r²SCAN gives CsCl-type TbSb a formation energy from the elements of -1.0 eV atom⁻¹.
an optimally tuned hybrid with spin-orbit coupling predicts that Cu2ZnSiTe2S2 (C2) has a calculated E_g of 1.8 eV.